formula, space group, case, method, result
ordered Sr₀.₈Ca₀.₂S, "I4/mmm, tetragonal", -, GGA-PBEsol, lowest optical phonon at the zone centre (negative if imaginary) 53.72 cm⁻¹; mean electronic relative permittivity 4.917; long-wavelength refractive index (mean over directions) 2.217; birefringence (extraordinary less ordinary index) 0.001
CaMnF₆, "R3̄, rhombohedral", "uniaxial ε_[0001] = -4.5%, ε_⊥ = 0", HISS, lowest optical phonon at the zone centre (negative if imaginary) 63.76 cm⁻¹
Zr₂CN₄, "P3̄m1, trigonal", -, MACE-MPA-0 (machine-learned potential), lowest optical phonon at the zone centre (negative if imaginary) 117.1 cm⁻¹
Sn₅C₃Si₂, "Cm, monoclinic", -, PET-MAD-S 1.6 (machine-learned potential), lowest optical phonon at the zone centre (negative if imaginary) 64.53 cm⁻¹